| Crystal | Space group | System | Method | Calculated bandgap [eV] |
|---|---|---|---|---|
| tetragonal Ga₅InAg | No. 123 | +2.4% equibiaxial strain in (110), other strain components zero | r2SCAN+SOC | 0.0 |